compound	case	functional	remark	result
SiH2I adsorbed on Si-terminated MnP-type RhSi(011) (axes b < a < c) precovered with 4.4 PF3 per nm²	1.58 nm² cell	r²SCAN+rVV10//rev-vdW-DF2	the same calculation in rev-vdW-DF2 missed its lab check on clean surfaces	formation energy (against SiH4(g), HI(g) and H2(g)) -1.21 eV; change in adsorption energy from the clean surface (positive if weaker) 1.27 eV
interstitial C near the interface of nitrided SiO2 on the polar faces of 4H-SiC	0.6 Å into the amorphous SiO2 from interface 2, the C face, (000-1), of 4H-SiC against nitrided SiO2, bonded to 1 C + 3 Si at charge +2, bonded to 1 C + 2 Si at charge -4, Fermi level at the VBM of 4H-SiC, against graphite	HSE	one site in one model; includes a wider rearrangement of the stack; its rebonding leaves an atom further out short of a bond; the defect moves or rebonds away from this site; not converged with the cell's size; not checked against measurements	formation energy (charge -3) 12.55 eV; formation energy (charge -4) 16.87 eV
CFO on Ir(100)	-	rev-vdW-DF2	this method missed its lab check	formation energy (against H2O(g), CH4(g), HF(g) and H2(g)) 1.25 eV
interstitial O near the interfaces of Hf0.5Zr0.5O2 on an interfacial SiO2 layer on Si(001)	0.1 Å into the amorphous Hf0.5Zr0.5O2 from interface 2, the first interface of SiO2 with Hf0.5Zr0.5O2, bonded to 1 Si + 2 Zr at charge 0, bonded to 1 Si + 2 Zr at charge -2, Fermi level at the VBM of Si, against O2 molecules	HISS	one site in one model; the defect moves or rebonds away from this site; not checked against measurements	formation energy (charge 0) 1.12 eV
CH3CCH2N(CH3)CH3 adspecies on the Al termination of Ni2Al3(10-11)	-	r²SCAN+rVV10//rev-vdW-DF2	the same calculation in rev-vdW-DF2 missed its lab check	formation energy (against CH4(g), NH3(g) and H2(g)) 3.57 eV
CH2C(CH)CH2 adsorbed on Al-terminated NiAl(100)	-	rev-vdW-DF2	this method missed its lab check	formation energy (against CH4(g) and H2(g)) 2.09 eV
CHOH adsorbed on Ru(10-15) precovered with 2.4 Me-amd per nm²	1.69 nm² cell, Me-amd: N,N'-dimethylacetamidinate	r²SCAN+rVV10//rev-vdW-DF2	the same calculation in rev-vdW-DF2 missed its lab check on clean surfaces	formation energy (against CH4(g), H2O(g) and H2(g)) 0.99 eV
SiHI2 adsorbed on Si-terminated CoSi2(111) precovered with 6.3 CH2CHCH2 per nm²	1.12 nm² cell	r²SCAN+rVV10//rev-vdW-DF2	the same calculation in rev-vdW-DF2 missed its lab check on clean surfaces; the surface itself rearranges; only a state on top of the layer, and a chemisorbed one may have been missed; the search may have missed a lower arrangement of the layer	formation energy (against HI(g), SiH4(g) and H2(g)) -0.53 eV
nitrogen incorporated in place of oxygen in an amorphous Ga-Zn-O network (Ga-to-Zn ratio of 1 to 2)	parent site O, CN = 3: Ga 1.77 Å, Zn 1.90 Å, Zn 1.96 Å, Fermi level: CBM, references: ½N2, ½O2	DD-PBE0	a learned potential made the glass; not checked against measurements, and a related check on crystals missed; one site in one model	formation energy (charge +1) 6.07 eV; formation energy (charge -1) 3.37 eV
interstitial O near the interface of monoclinic HfO2(001) on amorphous SiO2	2.2 Å into the monoclinic HfO2 from interface 1, bonded to 2 Hf + 1 O at charge +2, bonded to 2 Hf + 1 Si at charge -2, Fermi level at the VBM of monoclinic HfO2, against O2 molecules	HSE	one site in one model; the defect moves or rebonds away from this site; not converged with the cell's size; its depth differs with its charge; not checked against measurements	formation energy (charge -1) 3.75 eV; formation energy (charge -2) 5.40 eV
cyclo-C(CHCH)CH(O)CHCHCH adsorbed on Rh(100)	-	RPBE//rev-vdW-DF2	the same calculation in rev-vdW-DF2 missed its lab check	formation energy (against CH4(g), H2O(g) and H2(g)) 9.39 eV
O_i in a-In-Zn-O (In:Zn = 5:1)	at a site where it rests at charge 0 as a peroxide ion, with O bonded to Zn at 1.98 Å, Zn at 2.05 Å, In at 2.22 Å, and O bonded to Zn at 2.01 Å, In at 2.42 Å, In at 2.44 Å, Fermi level at the conduction band minimum, against ½O2	HSE06 (relaxed in HSE06)	a learned potential made the glass; not checked against measurements, and a related check on crystals missed; one site in one model; a lower form of another sort isn't counted	formation energy (charge -1) 0.70 eV